Calculated properties

Formula, Space group, Case, Functional, Remark, Result
(110)-oriented 3C-SiC surface, F4̄3m, "H-passivated thin film, t = 9.2 Å", r2SCAN meta-GGA, -, ionization potential 5.31 eV
tetragonal HfZrTiGeO₈, I4̄, -, DFT (PBEsol), -, lattice constant a 4.899 Å; lattice constant c 10.41 Å
(112̄0)-oriented hexagonal PdSe surface, P6₃/mmc, 3.8 Å thick film, r2SCAN meta-GGA, doubtful: it includes the strain energy of another functional's geometry, surface energy 0.48 J/m2
rhombohedral AuAlO₂, R3̄m, -, DFT (PBEsol), -, volume 11.1 Å³/atom